Calculated properties

Q: What does PBEsol+DMFT give for tetragonal SnTiMg₂ in P4/mmm?
A: The maximum dynamically screened moment of a d shell in the paramagnetic state is 0.678 μ_B, the largest equal-time local magnetic moment of any d shell is 1.883 μ_B and the quasiparticle mass enhancement is 1.603.